{"formula": "amorphous indium-gallium oxide (1:2 In:Ga)", "case": "Ga atom (neighbours O at 1.87, 1.88 and 1.95 Å; H at 2.19 Å; nearest metal Ga at 2.72 Å; 1.77 Å from the defect) with the most spin in its sphere at an O vacancy holding one H (charge 0; as H on metal; the missing O was bonded to 2 In and 2 Ga; nearest metals Ga at 1.8 Å, In at 2.0 Å, In at 2.3 Å, Ga at 2.5 Å and Ga at 3.7 Å)", "xc": "DFT-r2SCAN", "remark": "not checked against measurements; a learned potential made the glass; it may ionize in a larger cell; this method's Ga and In couplings were 30 to 70% too small in two measured radicals; the isotropic part lacks core polarization; this form is never the stable one in HSE06", "A_iso(⁶⁹Ga) [MHz]": 3750, "smallest-magnitude ⁶⁹Ga A-tensor principal value [MHz]": 3677, "principal ⁶⁹Ga HFCC (middle in magnitude) [MHz]": 3678, "⁶⁹Ga hyperfine tensor eigenvalue of greatest magnitude [MHz]": 3894}
{"formula": "amorphous gallium-zinc oxide (1:1 Ga:Zn)", "case": "Ga atom (neighbours O at 1.83, 1.84, 1.85 and 1.86 Å; nearest metal Ga at 2.99 Å; 4.79 Å from the defect) at an O vacancy holding one H (charge 0; as H on metal; the missing O was bonded to 1 Ga and 3 Zn; nearest metals Zn at 1.8 Å, Ga at 1.9 Å, Zn at 1.9 Å, Zn at 2.0 Å and Zn at 3.7 Å)", "xc": "HSE06 on r²SCAN geometries", "remark": "not checked against measurements; a learned potential made the glass; it may ionize in a larger cell; this method's Ga and In couplings were 30 to 70% too small in two measured radicals; the isotropic part lacks core polarization; this form is never the stable one in HSE06", "A_iso(⁶⁹Ga) [MHz]": 70.3, "smallest-magnitude ⁶⁹Ga A-tensor principal value [MHz]": 67.8, "principal ⁶⁹Ga HFCC (middle in magnitude) [MHz]": 68.3, "⁶⁹Ga hyperfine tensor eigenvalue of greatest magnitude [MHz]": 74.9}
{"formula": "amorphous indium-gallium oxide (1:5 In:Ga)", "case": "metal with the most spin at an O vacancy holding one H (charge 0; with one electron trapped on metals)", "xc": "HSE06 on r²SCAN geometries", "remark": "not checked against measurements; a learned potential made the glass; this method's Ga and In couplings were 30 to 70% too small in two measured radicals; the isotropic part lacks core polarization; such forms are almost never the stable ones; some sites may ionize in a larger cell", "isotropic ⁶⁹Ga hyperfine coupling, mean over 17 sites where that is Ga [MHz]": 2673, "isotropic ⁶⁹Ga hyperfine coupling, lowest of 17 sites where that is Ga [MHz]": 1079, "max. A_iso(⁶⁹Ga) of 17 sites where that is Ga [MHz]": 4004, "variation (1σ) of the isotropic hyperfine coupling constant of the ⁶⁹Ga nucleus over 17 sites where that metal is Ga [MHz]": 897, "isotropic ⁶⁹Ga hyperfine coupling (mean over the 13 sites where it's bonded to 3 O) [MHz]": 2799, "isotropic ⁶⁹Ga hyperfine coupling (mean over the 4 sites where it's bonded to 4 O) [MHz]": 2265}